Simulation summary

* the aqueous cleavage of the Ge-Si bond of Ge(SiH3)3-SiH3 (a cluster model of SiGe) by water (helped by NH3), 3 further explicit waters, etchant at 1 mol/L, direct path with no adduct: ωB97M-V/C-PCM//B3LYP-D4 (remark: this method missed its lab check; the change with temperature is unreliable; ωB97M-V's barriers for Ge and SiGe are far above those from measured etch rates) log10 of the reaction rate per bond in 1/s from the Eyring equation at 80 °C with 1 M etchant -16.7
* HF₂⁻-induced splitting of ZrF₃-OZr(OH)₃ (ZrO₂ model cluster) at its Zr–O bond under aqueous conditions, explicit solvation by 3 further H2O, 1 mol dm⁻³ etchant, mechanism in which the metal first coordinates the new ligand: ωB97M-V/C-PCM//B3LYP-D4 (remark: this method missed its lab check; the change with temperature is unreliable; the metal has fewer neighbors than in many solids, so may react far more easily than its film; the metal may hold too few waters; ωB97M-V's barriers on metals are below measured ones; forms with a further bridge, which can be much lower, were left out) log10 of the reaction rate per bond in 1/s from the Eyring equation at 80 °C with 1 M etchant 5.9
* Ge-Ge bond oxidation by aqueous H₂O₂ in wet etching of germanium (modeled as a Ge(GeH₃)₂(OH)-GeH₃ cluster), +3 explicit H2O, 1 M etchant, 1-step oxidation: r²SCAN-D4/SMD//B3LYP-D4 (remark: this method missed its lab check; the change with temperature is unreliable; another saddle is lower in this method; ωB97M-V's barriers for Ge and SiGe are far above those from measured etch rates) log10 of the reaction rate per bond in 1/s from the Eyring equation at 80 °C with 1 M etchant -5.1
* OH⁻-induced splitting of MoO₂(OH)-OMoO₂OH (MoO₃ model cluster) at its Mo–O bond under aqueous conditions, 4 more waters included explicitly, 1 mol dm⁻³ etchant, proceeds by hydrolysis: ωB97M-V/C-PCM//B3LYP-D4 (remark: this method missed its lab check; the change with temperature is unreliable; the metal has fewer neighbors than in many solids, so may react far more easily than its film; the metal may hold too few waters; ωB97M-V's barriers on metals are below measured ones; forms with a further bridge, which can be much lower, were left out) log10 of the reaction rate per bond in 1/s from the Eyring equation at 80 °C with 1 M etchant 9.5